Computed values

At the SevenNet-l3i5 (machine-learned potential) level, AgPd5Cd2 (#139) shows an E_form of -0.27 eV atom⁻¹.
At the r2SCAN+rVV10 level, Re2SSeTe2 (#160) shows an E_form of -0.02 eV atom⁻¹.
At the GGA-PBEsol level, CsTlRuBr6 (#129) shows an E_form of -0.91 eV atom⁻¹.
At the HSE level, monoclinic barium bismuth oxide (#12) shows an E_form of -1.84 eV atom⁻¹.
According to MACE-MPA-0 (machine-learned potential), Zr8CuNiGa2 (#89) has an E_form of -0.33 eV atom⁻¹.
According to SCAN, Sc2MnNi2 (#71) (remark: not the ground state; doubtful: it includes the strain energy of another functional's geometry) has an E_form of -0.43 eV atom⁻¹.
According to PET-OMat-S (machine-learned potential), Mg2Cd3S3Se2 (#160) has an E_form of -0.92 eV atom⁻¹.
At the PET-OMat-S (machine-learned potential) level, LaCoGeN (#129) shows an E_form of -0.85 eV atom⁻¹.
At the r²SCAN level, MgCrRh2 (#123) shows an E_form of -0.30 eV atom⁻¹.
At the r²SCAN level, Ti2Ta2W2C3 (C2/m) shows an E_form of -0.60 eV atom⁻¹.
According to HSE, CdCl3 (#5) (remark: doubtful: it includes the strain energy of another functional's geometry) has an E_form of -0.81 eV atom⁻¹.
According to GGA-PBEsol, MgCuSn2Sb4 (#82) has an E_form of 0.02 eV atom⁻¹.